First-principles data

MS-PBEl predicts that HfZr4MoN6 (P3m1) has a density of states N(E) averaged over approximately E_F ± 0.4 eV of 0.399 states/eV per atom.
optB86b-vdW predicts that Ni substituting for Pd in Hf2PdCu2 (P4/mbm) (1 in 6) has a density of states N(E) averaged over approximately E_F ± 0.4 eV of 0.805 states/eV per atom.
SCAN gives AlCaGa3 (I4mm) a density of states N(E) averaged over approximately E_F ± 0.4 eV of 0.213 states/eV per atom.
HSE06 hybrid DFT gives MnPt2Sn4 (R-3m) a density of states N(E) averaged over approximately E_F ± 0.4 eV of 0.283 states/eV per atom, a spin polarization near E_F of 7.70 % and a maximum local spin moment of 4.306 μB.
r2SCAN meta-GGA predicts that a neutral V_Pt center (next to 6 Mg and 6 Pt) in MgPt2 (I4_1/amd) (24 atoms/cell) has a density of states N(E) averaged over approximately E_F ± 0.4 eV of 0.467 states/eV per atom.
r2SCAN+rVV10 predicts that a Zr_Y center in Ir2Mg3Y3Zn (P31m) (1 in every 9 substituted) has a density of states N(E) averaged over approximately E_F ± 0.4 eV of 0.624 states/eV per atom.
DFT (PBEsol) predicts that LaPt2Zn3 (P6/mmm) has a density of states N(E) averaged over approximately E_F ± 0.4 eV of 0.487 states/eV per atom.
DFT-LDA predicts that PPt2Se15Sn4Ta2 (P3m1) (two solute atoms far from each other) has a density of states N(E) averaged over approximately E_F ± 0.4 eV of 0.328 states/eV per atom.
DFT (PBEsol) gives Ta substituting for Ni in B2 NiAl (Pm-3m) (1 in 16) a density of states N(E) averaged over approximately E_F ± 0.4 eV of 0.534 states/eV per atom.
DFT (PBEsol) predicts that D1a Ni4W has a density of states N(E) averaged over approximately E_F ± 0.4 eV of 0.998 states/eV per atom.
HSE06 hybrid DFT predicts that a Pt_V center in CsCl-type RuV (1 in every 16 substituted) has a density of states N(E) averaged over approximately E_F ± 0.4 eV of 0.666 states/eV per atom.
SCAN+rVV10 gives a Fe_Ru center (site 1 of 2) in Co5RhRu2 (P3m1) (12.5% Fe doping) a density of states N(E) averaged over approximately E_F ± 0.4 eV of 0.990 states/eV per atom, a spin polarization near E_F of -28.72 %, a net magnetic moment of the simulation cell (spin only) of 40.49 μB and a maximum local spin moment of 2.891 μB.
HSE06 hybrid DFT predicts that a neutral La_Rh center in Cu4LaRh2 (I4/mmm) (28 atoms/cell) has a density of states N(E) averaged over approximately E_F ± 0.4 eV of 0.488 states/eV per atom.
DFT (PBEsol) predicts that In8Sn3 (C2/m) has a density of states N(E) averaged over approximately E_F ± 0.4 eV of 0.453 states/eV per atom.
HSE06 hybrid DFT predicts that AlCa2Zn7 (P-4m2) has a density of states N(E) averaged over approximately E_F ± 0.4 eV of 0.414 states/eV per atom.
HSEsol gives BiIn2Se4 (Imma) a density of states N(E) averaged over approximately E_F ± 0.4 eV of 0.221 states/eV per atom.
r2SCAN meta-GGA predicts that a Ta_Sr center in Ca2Pt9Sr (R-3m) (1 in every 4 substituted) has a density of states N(E) averaged over approximately E_F ± 0.4 eV of 0.550 states/eV per atom.
HSE06 hybrid DFT gives a Ge_In center in inverse perovskite InNSc3 (1 in every 7 substituted) a density of states N(E) averaged over approximately E_F ± 0.4 eV of 0.402 states/eV per atom.
DFT (PBEsol) gives a neutral V_In center in InIrY2 (P4/mmm) (32 atoms/cell) a density of states N(E) averaged over approximately E_F ± 0.4 eV of 0.589 states/eV per atom.
DFT (PBEsol) gives an Au_Zn center (next to 8 Y and 6 Zn) in RhY6Zn5 (C2/m) (1 in every 15 substituted) a density of states N(E) averaged over approximately E_F ± 0.4 eV of 0.677 states/eV per atom.
DFT (PBEsol) predicts that F substituting for O (4-fold site) in MgCu2O3 (Pmmn) (1 in 24) has a density of states N(E) averaged over approximately E_F ± 0.4 eV of 0.377 states/eV per atom.
HSE06 hybrid DFT predicts that a Zr_Nb center (site 6 of 6) in Nb14PtSn (Cmmm) (3.57% Zr doping) has a density of states N(E) averaged over approximately E_F ± 0.4 eV of 0.808 states/eV per atom.
DFT-LDA gives MgYPd5As2 (P4/mmm) a density of states N(E) averaged over approximately E_F ± 0.4 eV of 0.337 states/eV per atom.
rev-vdW-DF2 gives S substituting for Se (site 2 of 3) in Ta2PdSe6 (C2/m) (1 in 18) a density of states N(E) averaged over approximately E_F ± 0.4 eV of 0.182 states/eV per atom.